* hafnium pyroarsenate (HfAs₂O₇) in #148: PBEsol, harmonic softest optical mode frequency at q = 0 in GGA-PBEsol (negative if unstable) -48 1/cm, PBEsol wavenumber of the highest mode at q = 0 with no LO-TO correction 994 1/cm, minimum phonon wavenumber over wave vectors that double the unit cell (DFT-PBEsol, negative when imaginary) -98 1/cm, most negative imaginary-mode wavenumber calculated with the PBEsol functional (0 if none) -98 1/cm, ω_max (PBEsol phonons) 1037 1/cm
* K₃CdTl₅ in #63: r2SCAN+rVV10 heat of formation -0.14 eV atom⁻¹
* CsSc(SeO₄)₂ in #147: hybrid DFT (HSE06) magnetic moment 0.00 μB per atom
* LuBiO4 in I-4m2: hybrid DFT (HSE06) calculated E_g 2.51 eV